First-principles data

Ag$_{24}$CoSb$_{7}$O$_{32}$ [P1] by r2SCAN => atomic volume 13.7 Å³/atom
Rh3Pb2Sb [Cmcm] by r2SCAN => magnetic moment per atom 0.00 μ_B/atom
La$_{3}$Ni$_{2}$Sn$_{3}$ [Cmcm] by r²SCAN+rVV10 => incompressibility 73 GPa
BaCa$_{23}$Sn$_{4}$O$_{32}$ [Cmmm] by r²SCANh => ρ 3.88 g cm⁻³, signed distance to the hull of all other phases (positive above) 40 meV/atom
Co2(AsO4)(OH) [Pnnm] by r²SCAN+U => incompressibility 91 GPa
GeSeS [I2$_{1}$2$_{1}$2$_{1}$] by r²SCAN+rVV10 => ρ 4.03 g cm⁻³, signed distance to the hull of all other phases (positive above) 4 meV/atom, cohesive energy 3.63 eV/atom; vs measured: GeSeS (β): density = 3.6 g/cm³ (phase obtained by shock compression)
Pb$_{3}$SnO$_{8}$ [P3$_{2}$21] by r2SCAN => atomic volume 16.4 Å³/atom
TlCo$_{3}$S$_{3}$ [P6$_{3}$/m], nonmagnetic calculation by r2SCAN => atomic volume 17.6 Å³/atom